Simulation summary

Formula & Symmetry & System & Functional & Remark & Result \\
\hline
ScNa2SbSe4 & No. 10 & Ge-on-Sb substitution, 1 out of 4 & r²SCAN & - & energy of substitution 0.57 eV \\
4H-AgI & P63mc & sheet, 4 layers & HSE06+D3 & - & average nearest-neighbor distance ⟨dNN⟩ 2.866 Å; thickness between the outermost atoms 26.17 Å; mean layer spacing 7.372 Å \\
Ni3Ca & No. 166 & - & SOGGA11 & - & D(E) averaged from about 0.4 eV below to about 0.4 eV above EF 1.190 states/eV per atom; spin polarization P close to the Fermi level -20.76 %; largest single-site spin moment (m_max) 0.307 μB \\
Ta5W6Mo & Immm & - & HSEsol & - & theoretical band gap 0.00 eV \\
TlMgCsF4 & No. 107 & - & GAM & - & orientationally averaged effective hole mass (harmonic average) 1.409 m_e \\
RuBa2LiO6 & No. 166 & - & GGA-PBEsol & - & D(E) averaged from about 0.4 eV below to about 0.4 eV above EF 0.490 states/eV per atom; spin polarization P close to the Fermi level 26.26 %; largest single-site spin moment (m_max) 0.471 μB \\
Si3C & No. 164 & - & HSE & - & D(E) averaged from about 0.4 eV below to about 0.4 eV above EF 0.116 states/eV per atom \\
Ir2ThGe2 & No. 129 & - & GGA-PBEsol & - & average volume per atom 18.0 Å^3/atom \\
AlCoFe4 & No. 123 & - & HSE & - & D(E) averaged from about 0.2 eV below to about 0.2 eV above EF 0.320 states/eV per atom; spin polarization P close to the Fermi level -28.75 %; largest single-site spin moment (m_max) 3.132 μB \\
BiSn4P2 & No. 12 & - & HSE & - & theoretical band gap 0.00 eV \\
Rh2Co3 & R-3m & - & GGA-PBEsol & without LO-TO splitting & highest Γ-point phonon frequency 290 cm-1 \\
ZrAgKF6 & No. 149 & - & HSE & - & theoretical widest DOS gap near the Fermi level EF 5.465 eV; theoretical energy gap between occupied and unoccupied states 5.465 eV \\
Zr2ZnC & Cmcm & (001) surface, 4.5 Å film & BEEF-vdW & - & D(E) averaged from about 0.2 eV below to about 0.2 eV above EF 0.766 states/eV per atom \\
Ni4TiMg3(110) & No. 123 & 8.4 Å thick & GGA-PBEsol & - & γ_surf 1.48 J/m² \\
HfMg14Ca & No. 187 & neutral Mg vacancy (next to 2 Hf and 10 Mg), vs. pure elements, 32 atoms/cell & BEEF-vdW & doubtful: it includes the strain energy of another functional's geometry & formation energy E_f 1.43 eV \\
BaIr2As2 & I4/mmm & (100) surface, 8.1 Å film & HSE & - & theoretical band gap 0.00 eV \\